## La₄B₂O₃N₂ in Cm, #8
SevenNet-l3i5 (machine-learned potential) results
GH: 47.42 GPa
aggregate Young's modulus Y (VRH): 126.4 GPa
maximum zone-centre vibrational frequency of the computational cell: 996.7 1/cm
excess enthalpy over a mechanical mixture of C2/m La₄B₂N₅ and C2/m La₄B₂O₅: -68.27 meV atom⁻¹
νH: 0.333
vL (polycrystal): 5.287 km/s

## Sr2MgP2 in Cmc21
PET-OMat-S (machine-learned potential) results
GH: 27.99 GPa
aggregate Young's modulus Y (VRH): 69.03 GPa
maximum zone-centre vibrational frequency of the computational cell: 309.1 1/cm
νH: 0.233
vL (polycrystal): 5.016 km/s
polycrystalline transverse sound velocity: 2.958 km/s

## Ba4PBiO in I4mm
MACE-MPA-0 (machine-learned potential) results
GH: 16.00 GPa
aggregate Young's modulus Y (VRH): 41.44 GPa
C11: 56.36 GPa
C12: 26.44 GPa
C13: 18.39 GPa
C33: 64.01 GPa

## FeNi7 in P-6m2
PET-OMat-S (machine-learned potential) results
GH: 78.47 GPa
aggregate Young's modulus Y (VRH): 205.1 GPa
C11: 300.8 GPa
C12: 136.2 GPa
C13: 95.71 GPa
C33: 333.6 GPa

## Al₈RuCo₃Ta₂Ti₂ in Fmm2, #42
PET-OMat-S (machine-learned potential) results
GH: 69.27 GPa
aggregate Young's modulus Y (VRH): 175.4 GPa
maximum zone-centre vibrational frequency of the computational cell: 367.9 1/cm
excess enthalpy over a mechanical mixture of P4mm TiTaCo₂Al₄ and P4mm TiTaRu₂Al₄: 1.233 meV atom⁻¹
νH: 0.266
vL (polycrystal): 5.739 km/s

## Mo₄Ta₃ in I4/mmm, #139
EAM (force field) results
GH: 92.52 GPa
aggregate Young's modulus Y (VRH): 244.1 GPa
C11: 330.9 GPa
C12: 171.4 GPa
C13: 170.4 GPa
C33: 337.7 GPa

## Al₂GaSc₂N₅ in R3̄m, #166
PBEsol results
GH: 144.0 GPa
aggregate Young's modulus Y (VRH): 358.1 GPa
C11: 469.3 GPa
C12: 133.1 GPa

## Zn₄MnZr in F4̄3m, #216
PET-OMat-S (machine-learned potential) results
GH: 47.49 GPa
aggregate Young's modulus Y (VRH): 119.2 GPa
C11: 137.2 GPa
C12: 53.33 GPa
C44: 51.60 GPa
νH: 0.256